Simulation summary

Crystal & Symmetry & Case & Method & Remark & Result \\
\hline
AcIO$_{2}$Sr & I4mm & S at the I position, 1 out of 5 & GGA-PBEsol & - & net spin moment of the cell 1 μB; largest spin moment on one atom 0.360 μB \\
LN-type zinc metatitanate & - & Cr at the Zn position, 1 out of 8 & r²SCAN & doubtful & net spin moment of the cell 4 μB \\